Computed values

Q: What does r2SCAN give for the Σ77 (645)[11-2] symmetric tilt grain boundary in CsCl-type IrAl (remark: not checked against measurements)?
A: The work of separation is 3.35 J/m².

Task: estimate the PBEsol result for the (112)[1-10] symmetric tilt grain boundary in C11b MoSi2 (remark: not checked against measurements).
Answer: work of separation 3.83 J/m²

Task: estimate the PBEsol result for the Rh/O/Rh sandwich with fcc (001) leads and an O coverage of 3.5 atoms/nm² (written bottom/top, parallel close-packed rows) (remark: the same calculation in r2SCAN missed its lab check; an idealized interface).
Answer: work of separation (at the weakest cut) 4.28 J/m²

Task: estimate the RPBE result for the Σ77 (8-23)[11-2] symmetric tilt grain boundary in CsCl-type NiAl (remark: not checked against measurements).
Answer: work of separation 3.01 J/m²

Task: estimate the RPBE result for the Σ13(431)[1̄11] STGB in bcc Mo (remark: not checked against measurements).
Answer: work of separation 3.90 J/m²

Q: What does r2SCAN give for the Σ65 (810)[001] symmetric tilt grain boundary in diamond-cubic Si (remark: not checked against measurements)?
A: The work of separation is 2.54 J/m².

Task: estimate the PBEsol result for the Σ55 (756)[11-2] symmetric tilt grain boundary in fcc Cu (remark: not checked against measurements).
Answer: work of separation 2.82 J/m²

Task: estimate the RPBE result for the (10-12)[1-210] symmetric tilt grain boundary in AlB2-type TiB2 (remark: not checked against measurements).
Answer: work of separation 3.63 J/m²

Q: What does RPBE give for the Σ11(441)/(2̄2̄5)[11̄0] asymmetric tilt GB in fcc Al (remark: not checked against measurements; a lower structure may exist; the work of separation may be too high; may not be converged)?
A: The work of separation is 1.38 J/m².

Q: What does r2SCAN give for the (120) twin in MnP-type NiSi (remark: not checked against measurements)?
A: The work of separation is 3.00 J/m².

Q: What does RPBE give for the hcp Ru(0001) / 2.4 O atoms per nm² / CsCl-type NiAl(110) junction (stacking listed from the bottom, 13:7 coincidence supercell, up to 1.1% strain, close-packed rows aligned) (remark: the same calculation in r2SCAN missed its lab check; an idealized interface; the parted faces rebuild; a lower structure may exist)?
A: The work of separation (at the weakest cut) is 2.35 J/m².

Task: estimate the PBEsol result for the Σ59 (71̄3)[112̄] symmetrical tilt grain boundary in face-centered cubic silver (remark: not checked against measurements).
Answer: work of separation 1.75 J/m²

Q: What does RPBE give for the Fe (bcc) Sigma 19 (116)/[11̄0] symmetric tilt boundary (remark: not checked against measurements)?
A: The work of separation is 3.13 J/m².

Task: estimate the r2SCAN result for the Σ11(441)/(2̄2̄5)[11̄0] asymmetric tilt GB in fcc Ir (remark: not checked against measurements).
Answer: work of separation 4.66 J/m²

Task: estimate the RPBE result for the Σ5 (430)/(100)[001] asymmetric tilt boundary in an fcc Au bicrystal (remark: not checked against measurements).
Answer: work of separation 0.94 J/m²

Task: estimate the RPBE result for the Σ5 (210)[001] symmetric tilt grain boundary in β-Sn (remark: not checked against measurements).
Answer: work of separation 0.50 J/m²

Q: What does RPBE give for the Σ51 (551)[1-10] symmetric tilt grain boundary in rock-salt TiC (remark: not checked against measurements)?
A: The work of separation is 4.58 J/m².

Q: What does RPBE give for 3.5 O atoms per nm² between two hcp Ru(101̄0) crystals (written bottom/top, parallel close-packed rows) (remark: the same calculation in r2SCAN missed its lab check; an idealized interface)?
A: The work of separation (at the weakest cut) is 4.02 J/m².

Q: What does PBEsol give for the (313) twin interface in TiSi₂ (C54 structure) (lattice parameters labelled so that a < b < c) (remark: not checked against measurements)?
A: The work of separation is 2.87 J/m².

Task: estimate the PBEsol result for the (10-11)[1-210] symmetric tilt grain boundary in hcp Hf (remark: not checked against measurements).
Answer: work of separation 3.72 J/m²

Q: What does r2SCAN give for the Σ83 (119)[1-10] symmetric tilt grain boundary in rock-salt MgO (remark: not checked against measurements)?
A: The work of separation is 0.99 J/m².

Task: estimate the PBEsol result for the (110) twin plane in monoclinic HfO₂ (remark: not checked against measurements; a lower structure may exist; the cut leaves faces that lie above the crystal's plain ones).
Answer: work of separation 2.81 J/m²

Task: estimate the RPBE result for the Σ13(510)[001] STGB in bcc Ta (remark: not checked against measurements).
Answer: work of separation 3.56 J/m²

Task: estimate the PBEsol result for the Σ51 (117)[1-10] symmetric tilt grain boundary in CsCl-type RuAl (remark: not checked against measurements).
Answer: work of separation 4.13 J/m²

Task: estimate the r2SCAN result for symmetric [12̄10] tilt GB on the (202̄1) plane in hcp Os (remark: not checked against measurements).
Answer: work of separation 6.41 J/m²

Task: estimate the PBEsol result for the Σ59 (7-13)[11-2] symmetric tilt grain boundary in fluorite CoSi2 (remark: not checked against measurements; may include another fault beside the boundary; a lower structure may exist).
Answer: work of separation 3.36 J/m²

Task: estimate the r2SCAN result for the Σ51 (551)[1-10] symmetric tilt grain boundary in fluorite NiSi2 (remark: not checked against measurements).
Answer: work of separation 1.73 J/m²

Q: What does r2SCAN give for the diamond-cubic Ge Σ3 (111̄)/(1̄1̄5)[11̄0] ATGB (remark: not checked against measurements; may not be converged; may depend on the cell's size)?
A: The work of separation is 1.88 J/m².

Task: estimate the r2SCAN result for the Σ7 (41-50) twin boundary in WC-type WC (remark: not checked against measurements).
Answer: work of separation 4.87 J/m²

Task: estimate the HSE06 result for the rutile TiO₂ STGB with boundary plane (401) and tilt axis [010] (remark: not checked against measurements; may depend on the cell's size; a lower structure may exist; the cut leaves faces that lie above the crystal's plain ones; the boundary is a wide layer).
Answer: work of separation 1.15 J/m²

Q: What does RPBE give for the bcc Mo(110) / 7.8 O atoms per nm² / fcc Cu(111) junction (listed from the bottom up, matched at 11:14 surface cells, strained by up to 1.7%, each crystal's close-packed rows turned from the last one's by 4°) (remark: the same calculation in r2SCAN missed its lab check; an idealized interface)?
A: The work of separation (at the weakest cut) is 1.09 J/m².

Q: What does RPBE give for the Σ31 (7-32)[11-2] symmetric tilt grain boundary in bcc W (remark: not checked against measurements)?
A: The work of separation is 4.53 J/m².